At the r2SCAN on HSE06 geometries level, a niobium dopant on a zirconium site next to a scandium dopant on a zirconium site in monoclinic O₂Zr (space group P2₁/c, monoclinic) (defect charge +1, electron spin 1/2, point symmetry ~C1) (remark: a lower, rearranged state exists) shows a net spin on all the Nb atoms of 0.00 electrons, a net spin on all the O atoms of 1.05 electrons, a net spin on all the Sc atoms of -0.01 electrons and a net spin on all the Zr atoms of -0.04 electrons.
At the RPBE + defect scattering theory level, a nitrogen interstitial next to a zirconium monovacancy in zirconium silicide ZrSi₂ (space group Cmcm, orthorhombic) (remark: not checked against measurements) shows a residual resistivity in the dilute limit (averaged over directions) of 76.5 μΩ cm per at.%.
According to r2SCAN ΔSCF on r2SCAN+rVV10 geometries, an N atom (in a molecule with no bond to the surface; bonded to 2 C and Zr; one of 4 alike) of intact adsorbed Zr(NMe2)4 on α-cristobalite SiO2(101) with 2.4 OSiMe3 and 2.4 OH per nm² (coverage 0.61 per nm²) (remark: not checked against measurements; one of several forms of this termination) has a core-level N 1s binding-energy shift (relative to N bonded to 2 C and Zr in gaseous Zr(NMe2)4) of -0.81 eV, an initial-state part of the N 1s shift (relative to N bonded to 2 C and Zr in gaseous Zr(NMe2)4) of -0.18 eV and a final-state (screening) part of the N 1s shift (relative to N bonded to 2 C and Zr in gaseous Zr(NMe2)4) of -0.63 eV.
At the RPBE//rev-vdW-DF2 level, the decomposition of AlCl₃* to AlCl₂* + Cl* over Al/Ni-terminated NiAl(110) in the presence of coadsorbed PF₃ (3.2 nm⁻²) (supercell area of 0.94 nm²) (remark: the reactant is unbound in this method, so this means little) shows an activation barrier from the adsorbed reactant of 0.23 eV.
According to PBEsol on HSE06 geometries, a boron dopant on a silicon site next to a silicon monovacancy in 3C-CSi (3C polytype, charge -1, spin 1, about Cs symmetry, nucleus: Si with 4 C at 1.84 to 1.90 Å, 1.84 Å from the atom with the most spin) (remark: the ground state is unsure; may be spin-contaminated) has a net spin on the atom (in its Voronoi cell) of 0.010 electrons.
According to optB86b-vdW on r2SCAN geometries, vacancy-mediated osmium diffusion in nickel silicide Ni₃Si (space group Pm-3m, cubic) (substitutional on the Ni site, paired with a Ni vacancy, chemical potentials limited by the elemental phases or spontaneous vacancy formation, competing compounds neglected) (remark: the same calculation in r2SCAN missed its lab check; diffusion in real samples may be far faster) has an activation energy of diffusion with equilibrium vacancies (Ni-rich) of 2.62 eV and an activation energy of diffusion with equilibrium vacancies (Si-rich) of 2.02 eV.
According to HSE06, a chromium dopant on an yttrium site in YAG (Al₅O₁₂Y₃) (space group Ia-3d, cubic) (chemical potentials referenced to the elemental phases) (remark: a hybrid suits this metal reservoir poorly; not checked against measurements) has a formation energy with Fermi level in mid gap of 5.42 eV, a most stable charge with Fermi level in mid gap of 0.00 e, a formation energy with Fermi level at valence band top (charge +2) of 3.73 eV, a formation energy with Fermi level at valence band top (charge +1) of 4.22 eV, a formation energy with Fermi level at valence band top (charge 0) of 5.42 eV and a formation energy with Fermi level at valence band top (charge -1) of 9.26 eV.
According to r2SCAN, an In atom (neighbours O at 2.07, 2.09, 2.16, 2.17 and 2.21 Å; nearest metal Ga at 3.00 Å; 5.84 Å from the defect) at an O vacancy holding one H (charge 0; as H on metal; the missing O was bonded to 1 In, 1 Ga and 1 Zn; nearest metals Ga at 1.7 Å, Zn at 2.2 Å, In at 2.6 Å, Zn at 3.1 Å and Zn at 3.5 Å) in low-density non-crystalline InGaZnO₄ (mass density 5.53 g/cm³) (remark: a learned potential made the glass; this form is never the stable one in HSE06) has a net s spin on the atom (in its PAW sphere) of 0.006 electrons, a net p spin on the atom (in its PAW sphere) of 0.003 electrons and a net d spin on the atom (in its PAW sphere) of 0.001 electrons.
According to rev-vdW-DF2, RhCl(PF₃)₂* → Rh(PF₃)₂* + Cl* on Rh(211) already carrying 11.2 × 10¹⁴ H adatoms/cm² (supercell area of 1.78 nm²) (remark: this method missed its lab check on clean surfaces' barriers; no saddle, as the path falls straight to the products; a reactant or product has no intact minimum) has an energy of the proposed path's top relative to the gas-phase reactant of -3.54 eV.
At the r2SCAN ΔSCF level, an O atom (of a hydroxyl; neighbours Ga at 2.03 Å (which has 5 O), Ga at 2.03 Å (5 O), In at 2.15 Å (6 O); H at 0.971 Å; 0.97 Å from the defect) at an O vacancy holding two H (charge +2; as one H on metal and a hydroxyl; the missing O was bonded to 2 In and 1 Ga; nearest metals Ga at 1.9 Å, In at 2.7 Å, Ga at 3.0 Å, Ga at 3.2 Å and In at 3.4 Å) in amorphous ternary oxide containing indium and gallium in a mole ratio of 1 to 2 (remark: a learned potential made the glass; without the cell's charged background, about 0.2 eV higher per unit of positive charge) shows a core-level O 1s binding-energy shift (relative to its element's mean in the defect-free film) of 1.59 eV.
At the PBEsol on HSE06 geometries level, a manganese dopant on a silicon site in zincblende Si₀.₅Ge₀.₅ (an ordered alloy, charge 0, spin 3/2, about C3v symmetry, nucleus: Ge with 4 Si at 2.40 to 2.41 Å, 6.05 Å from the atom with the most spin, mean of 6 alike) (remark: may be spin-contaminated; sensitive to the k-mesh; the isotropic part lacks core polarization) shows an isotropic ⁷³Ge hyperfine coupling a of 0.25 MHz and an axial ⁷³Ge hyperfine coupling b (A∥ = a + 2b) of 0.29 MHz.
According to r2SCAN on r2SCAN+rVV10 geometries, a surface Ta atom (bonded to 3 N and H, and to C and Si of the adsorbate; level with the adsorbate-free surface's top heavy atom; one of 2 alike) beside reacted SiMe3Cl (split into C2H6Si (on Ta), CH3 (on Ta) and Cl (on Ta)) on bare θ-TaN(0001), ending in Ta (coverage 1.12 per nm²) (remark: the surface is metastable, as it has a lower form; other products may be lower) has a Bader charge of Ta (ground state) of 1.08 e, a Bader charge of Ta (with the core hole, counting its charge) of 0.46 e and a range of the initial-state Ta 4f7/2 shifts over the like atoms (highest less lowest) of 0.14 eV.